Simulation summary

[rVV10] TaPt2SSe5 in P3m1, at 1 GPa: computed band gap = 0.00 eV
[SCAN] Zr4C5 in I4/m, on the lattice of Ti4C5: computed band gap = 0.00 eV